crystal & theory & remark & result \\
\hline
Gd$_{3}$Ga$_{5}$O$_{12}$(110) covered by CaO(100) & r2SCAN+rVV10 & - & work of separation per unit area 1.56 J/m2; minimum interfacial distance 1.86 Å; interfacial dipole shift -0.69 eV \\
LuRh$_{2}$(110) covered by YPt$_{2}$(110) & r2SCAN+rVV10 & - & work of separation per unit area 4.37 J/m2; minimum interfacial distance 2.64 Å; junction contact potential -1.22 eV \\
LaSb$_{5}$O$_{12}$(10$\bar{1}$4) covered by rhombohedral GeTe(11$\bar{2}$0) & r2SCAN+rVV10 & - & work of separation per unit area 0.76 J/m2; minimum interfacial distance 1.79 Å; interfacial dipole shift -0.49 eV \\
c-BN(100) covered by HfO$_{2}$(010) [Pbca] & r2SCAN+rVV10 & - & work of separation per unit area 5.46 J/m2; minimum interfacial distance 1.52 Å; interfacial dipole shift -3.29 eV \\
Bi$_{2}$Ti$_{4}$O$_{11}$(100) covered by NbGa$_{3}$(001) & r2SCAN+rVV10 & this method failed a lab check: work of separation & work of separation per unit area 0.56 J/m2 \\
PbO(100) covered by GeS(100) & r2SCAN+rVV10 & - & work of separation per unit area 0.36 J/m2; minimum interfacial distance 3.64 Å; interfacial dipole shift 0.17 eV \\
C2/m Lu2Si2O7(110) on P42/mnm GeO2(100) & r2SCAN+rVV10 & - & work of separation per unit area 0.55 J/m2; minimum interfacial distance 1.92 Å; interfacial dipole shift -0.35 eV \\
CaZn$_{2}$P$_{2}$(0001) covered by BaNbO$_{3}$(100) & r2SCAN+rVV10 & this method failed a lab check: work of separation & work of separation per unit area 0.94 J/m2 \\
Nd$_{2}$O$_{2}$Se(0001) covered by CaAg(010) & r2SCAN+rVV10 & this method failed a lab check: work of separation & work of separation per unit area 0.77 J/m2 \\
KLaS$_{2}$(0001) covered by SrF$_{2}$(111) & r2SCAN+rVV10 & - & work of separation per unit area 0.41 J/m2; minimum interfacial distance 2.69 Å; interfacial dipole shift 1.44 eV \\
PbSe(110) covered by KHoS$_{2}$(10$\bar{1}$4) & r2SCAN+rVV10 & - & work of separation per unit area 0.48 J/m2; minimum interfacial distance 2.96 Å; interfacial dipole shift -0.55 eV \\
Y$_{5}$Ge$_{3}$(0001) covered by Sb(0001) & r2SCAN+rVV10 & - & work of separation per unit area 1.84 J/m2; minimum interfacial distance 2.79 Å; junction contact potential 1.63 eV \\
tetragonal GeO$_{2}$(100) covered by Cu$_{2}$CdGeTe$_{4}$(001) & r2SCAN+rVV10 & - & work of separation per unit area 0.44 J/m2; minimum interfacial distance 2.12 Å; interfacial dipole shift -0.94 eV \\
Pm-3n Nb3Te(110) on Pnma ZrGe(010) & r2SCAN+rVV10 & - & work of separation per unit area 4.24 J/m2; minimum interfacial distance 2.60 Å; junction contact potential -0.07 eV \\
BaTiSi$_{3}$O$_{9}$(0001) covered by WS$_{2}$(0001) & r2SCAN+rVV10 & - & work of separation per unit area 0.33 J/m2; minimum interfacial distance 3.01 Å; interfacial dipole shift -0.31 eV \\
R-3m Cs2O(10-14) on R-3m CuAlO2(01-12) & r2SCAN+rVV10 & - & work of separation per unit area 0.88 J/m2; minimum interfacial distance 1.76 Å; interfacial dipole shift -2.87 eV \\
InGaSb$_{2}$(100) [zincblende (110)] covered by rhombohedral BaTiO$_{3}$(11$\bar{2}$0) & r2SCAN+rVV10 & - & work of separation per unit area 0.57 J/m2; minimum interfacial distance 1.86 Å; interfacial dipole shift -0.17 eV \\
HfS$_{2}$(0001) covered by SrCl$_{2}$(111) & r2SCAN+rVV10 & - & work of separation per unit area 0.17 J/m2; minimum interfacial distance 3.28 Å; interfacial dipole shift -0.08 eV \\
I4/mcm Ni2B(110) on Pm-3m RuAl(100) & r2SCAN+rVV10 & - & work of separation per unit area 5.09 J/m2; minimum interfacial distance 2.20 Å; junction contact potential 0.34 eV \\
MgS(100) covered by SrZnF$_{4}$(001) & r2SCAN+rVV10 & - & work of separation per unit area 1.30 J/m2; minimum interfacial distance 1.96 Å; interfacial dipole shift 0.73 eV \\
MgO(100) covered by Cu$_{2}$ZnSiTe$_{4}$(001) & r2SCAN+rVV10 & - & work of separation per unit area 0.59 J/m2; minimum interfacial distance 2.04 Å; interfacial dipole shift 1.07 eV \\
hexagonal MoS$_{2}$(0001) covered by ZrRu(100) & r2SCAN+rVV10 & this method failed a lab check: work of separation & work of separation per unit area 2.05 J/m2 \\
B$_{4}$C(010) covered by Rh(111) & r2SCAN+rVV10 & this method failed a lab check: work of separation & work of separation per unit area 4.45 J/m2 \\
P21/m TiS3(001) on F-43m AlSb(110) & r2SCAN+rVV10 & - & work of separation per unit area 0.35 J/m2; minimum interfacial distance 2.25 Å; interfacial dipole shift 0.88 eV \\